Computed values

When CaSi2 (space group I4/mmm, #139) is calculated with PBE (remark: doubtful: it includes the strain energy of another functional's geometry), the energy relative to the R-3m (form 1) structure is 206.6 meV/atom. We ran PBEsol on rhombohedral graphite (C) (space group R-3m, #166) (input structure: variant 2 in space group R-3m) (remark: doubtful: it includes the strain energy of another functional's geometry) and found that its energy relative to the R-3m (form 1) structure is -1.86 meV/atom. We ran AM05 on PbBr2 (space group P-3m1, #164) (remark: doubtful: it includes the strain energy of another functional's geometry) and found that its energy relative to the R-3m (form 1) structure is 2.67 meV/atom.